| crystal | system | theory | remark | result |
|---|---|---|---|---|
| O-deficient site (V_O) with 2 H added, close to the a-Al2O3/a-InGaZnO4 interface | at a depth of 1.6 Å in amorphous InGaZnO4 from interface 2 | TASK | one site in one model; one charge is only metastable; the glass itself may hold the carrier; the passivant doesn't stay bonded at the defect; the same calculation in HSE06 missed its lab check | Fermi level above the amorphous InGaZnO4 VBM at which charge states +2 and 0 have equal formation energy 2.54 eV |
| B in place of Si with additional H near the interface of amorphous SiO2 atop amorphous InGaZnO4 in model 2 | at a depth of 3.0 Å in amorphous SiO2 from interface 1 | TASK | one site in one model; one charge is only metastable; the same calculation in HSE06 missed its lab check | Fermi level above the amorphous InGaZnO4 VBM at which charge states +1 and 0 have equal formation energy -2.38 eV |